{"formula": "AsNi₅Zn₂(100) surface", "sg": "I4/mmm, tetragonal", "case": "t_film = 5.4 Å", "xc": "r2SCAN+rVV10", "surface energy γ [J/m2]": 2.07}
{"formula": "PtZn₃(100) surface", "sg": "I4/mmm, tetragonal", "case": "t_film = 9.5 Å", "xc": "optPBE-vdW", "remark": "doubtful: it includes the strain energy of another functional's geometry", "surface energy γ [J/m2]": 1.13}
{"formula": "ferruccite (NaBF4)", "sg": "Cmcm", "case": "(100) surface, 10.2 Å film", "xc": "MACE-MPA-0 (machine-learned potential)", "surface energy γ [J/m2]": 0.16}
{"formula": "GaPtSc(010) surface", "sg": "Pnma, orthorhombic", "case": "t_film = 6.5 Å", "xc": "r2SCAN+SOC", "remark": "doubtful: it includes the strain energy of another functional's geometry", "surface energy γ [J/m2]": 1.71}
{"formula": "CV2", "sg": "Pbcn", "case": "(110) surface, 3.5 Å film", "xc": "DFT (PBEsol)", "surface energy γ [J/m2]": 3.06}
{"formula": "Ga₂HfY₂(100) surface", "sg": "P4/mbm, tetragonal", "case": "t_film = 14.5 Å", "xc": "PET-OMAD-S (machine-learned potential)", "surface energy γ [J/m2]": 1.47}
{"formula": "Ag4Al3", "sg": "Cm", "case": "(010) surface, 7.4 Å film", "xc": "vdW-DF-cx", "remark": "doubtful: it includes the strain energy of another functional's geometry", "surface energy γ [J/m2]": 1.30}
{"formula": "ordered Sn₀.₅Ge₀.₅O₂(100) surface", "sg": "I4₁md, tetragonal", "case": "t_film = 9.8 Å", "xc": "DFT (PBEsol)", "remark": "doubtful: the cell isn't fully relaxed", "surface energy γ [J/m2]": 1.03}